- RbKNaSb (P-3m1), (10-10)-oriented surface, 4.9 Å film: HISS electron affinity 1.25 eV
- Cs2MnF2Cl4 (I4/mmm), (100)-oriented surface, 6.9 Å film: DFT (r2SCAN) electron affinity 5.33 eV
- MoTlOCl4, 2D form: hybrid DFT (HSE06) electron affinity 4.96 eV
- K2NaCrH6 (Fm-3m), (110)-oriented surface, 8.5 Å film: DFT (r2SCAN) electron affinity 2.32 eV